Formula	Theory	Remark	Dissociation energy at 0 K [eV]
anion dissociation (TeOF₄⁻ → TeF₄ + O⁻, gas phase)	ωB97M-V//ωB97X-D3(BJ)	not checked against measurements; unsure, as CCSD(T) disagrees	3.97
the gas-phase dissociation BH(OH)⁺ → B(OH) + H⁺	ωB97M-V//ωB97X-D3(BJ)	not checked against measurements	8.85
rearranged CoClBr₂⁺ → CoBr₂⁺ + Cl (gas phase)	ωB97M-V//ωB97X-D3(BJ)	not checked against measurements; unsure, as CCSD(T) disagrees; an electronic state is unsure; a ground state's spin is unsure	2.51
Zn(OH) + Cl⁺ dissociation channel of isolated ZnCl(OH)⁺	ωB97M-V//ωB97X-D3(BJ)	not checked against measurements	6.39
gas-phase dissociation AsHMe⁻ → AsH⁻ + CH3	ωB97M-V//ωB97X-D3(BJ)	not checked against measurements	2.35
the gas-phase dissociation ZrCpBr⁺ → ZrCp⁺ + Br	ωB97M-V//ωB97X-D3(BJ)	not checked against measurements	4.03
gas-phase dissociation CoCp(NH3)⁺ → CoCp + NH3⁺	ωB97M-V//ωB97X-D3(BJ)	not checked against measurements	5.64
gas-phase dissociation ZrPhCl3⁺ → ZrCl3⁺ + Ph	ωB97M-V//ωB97X-D3(BJ)	not checked against measurements	2.39